{"compound": "gaseous tBu-dad⁺", "system": "doublet, cation of: 1,4-di-tert-butyl-1,4-diazabutadiene", "method": "ωB97X-D3(BJ)", "remark": "the ion is at best metastable", "least positive Hirshfeld charge on one CH group [e]": 0.14, "most positive Hirshfeld charge on one CH group [e]": 0.27, "lowest Hirshfeld spin population on one CH3 group": 0.00, "highest Hirshfeld spin population on one CH3 group": 0.06, "lowest Hirshfeld spin population on one C atom that bears no H": 0.00, "highest Hirshfeld spin population on one C atom that bears no H": 0.05}
{"compound": "gaseous pyridazine⁻", "system": "doublet, anion of: pyridazine", "method": "ωB97X-D3(BJ)", "remark": "more diffuse functions might bind the anion more; the ion is at best metastable", "least positive Hirshfeld charge on one CH group [e]": -0.17, "most positive Hirshfeld charge on one CH group [e]": -0.05, "Hirshfeld charge on each N atom [e]": -0.28, "lowest Hirshfeld spin population on one CH group": 0, "highest Hirshfeld spin population on one CH group": 0.23, "Hirshfeld spin population on each N atom": 0.27}